{"formula": "amorphous In-Ga-Zn oxide (In:Ga:Zn = 2:1:1)", "case": "In atom (bonded to 6 O; 3.27 Å from the defect) at interstitial H (charge +1; as a hydroxyl; nearest metals Zn at 2.5 Å, In at 2.5 Å, Ga at 2.7 Å, In at 2.7 Å and In at 2.9 Å)", "xc": "r2SCAN meta-GGA", "remark": "not checked against measurements; a learned potential made the glass; includes a lasting rearrangement of the glass; without the cell's charged background, about 0.2 eV higher per unit of positive charge; with the core hole its sign may differ", "ΔE_B(In 1s, initial state) with respect to the pristine-film In average [eV]": -0.27, "change in the atom's initial-state In 1s binding energy on introducing the defect [eV]": 0.14}
{"formula": "amorphous Si3N4 with 4.3 F and 4.3 NH per nm²", "case": "etch step (*N)2(*NH)SiF + HF(g) + H2O(g) → (*N)(*NH)SiF2 + *NH + H2O(g) (HF breaking the Si-N back bond (to *N), with H2O as the proton's relay), at the Si that starts bonded to F at 1.59, N at 1.69, N at 1.80 and N at 1.84 Å, whose 1.80 Å bond breaks, 1.16 nm² cell", "xc": "r²SCAN+rVV10", "remark": "not checked against measurements; a better way to the gas may need less; a ligand bridges two atoms, which the equation doesn't show; its edge-sharing tetrahedra may be unusually reactive; one patch of a glass that a learned potential made; one site of one small amorphous model; the surface is metastable, as it has a lower form", "E_des of the gaseous product [eV]": 0.54}
{"formula": "carborundum", "sg": "P63mc", "case": "B interstitial at the C-core 90° basal Shockley partial dislocation, 4H polytype, Burgers vector 1/3⟨1-100⟩, line along ⟨11-20⟩, glide plane (0001), core structure: glide set, with the single-period reconstruction, one defect per 12.3 Å of line", "xc": "r2SCAN meta-GGA", "B nearest-neighbour distance at the dislocation core (q = -1) [Å]": 1.48, "Löwdin Q(B), core site, charge state -1 [e]": 0.16, "lowest-energy site to core center distance (q = -1) [Å]": 0.3, "Voronoi excess volume, before segregation, of its most favourable core site at charge -1 [%]": -3.5}
{"formula": "bare wurtzite ZnO(10-10)", "case": "ordered monolayer of the sulfonic acid C10H5F17O3S (R-SO3H → RSO3* + H*, R = 1H,1H,2H,2H-perfluorodecyl, H* on a surface anion), 2.39 molecules per nm², 2 per cell", "xc": "rev-vdW-DF2", "remark": "this kind of calculation missed its lab check; such changes were mostly too negative", "vacuum level shift ΔE_vac on coating, excluding band bending [eV]": 0.59}